DFT (r2SCAN) gives a Zn atom (bonded to 4 O; 3.29 Å from the defect) at an O vacancy (charge 0; the missing O was bonded to 2 Ga and 2 Zn; nearest metals Ga at 1.5 Å, Ga at 1.6 Å, Zn at 2.5 Å, Zn at 3.3 Å and Zn at 3.6 Å) in a-InGaZnO₄ (low density, 5.24 g/cc) (remark: such values missed their lab check; a learned potential made the glass) a quadrupole coupling C_Q of ⁶⁷Zn of 41.3 MHz and a field-gradient asymmetry η of 0.87.